We ran DD-r2SCANH on Fr2ScInCl6 (Fm-3m, no. 225) and found that its calculated widest gap near the Fermi level is 4.864 eV and its calculated gap between filled and empty levels is 4.864 eV.